Simulation summary

r²SCAN predicts that a PtNiGa(110) slab (space group C2/m) (10.2 Å film) has a surface energy of 1.93 J/m².